- BaHN (space group I4mm): r2SCAN εs 18